PBEsol gives orthorhombic LuNiSi$_2$ (Cmcm) (r2SCAN-optimized geometry with lattice parameters a < c < b) a G/A (ballistic) across (001) of 0.593 ×10¹⁵ S/m², a G/A (ballistic) across (100) of 0.575 ×10¹⁵ S/m², a G/A (ballistic) across (010) of 0.450 ×10¹⁵ S/m², a G/A (ballistic) across (110) of 0.574 ×10¹⁵ S/m², a G/A (ballistic) across (101) of 0.576 ×10¹⁵ S/m² and a G/A (ballistic) across (011) of 0.590 ×10¹⁵ S/m².
r2SCAN+SOC gives SnNbS2 (P63/mmc) (r2SCAN structure) a G/A (ballistic) across (0001) of 0.0947 ×10¹⁵ S/m², a G/A (ballistic) across (10-10) of 0.377 ×10¹⁵ S/m², a G/A (ballistic) across (11-20) of 0.359 ×10¹⁵ S/m² and a G/A (ballistic) across (10-11) of 0.376 ×10¹⁵ S/m².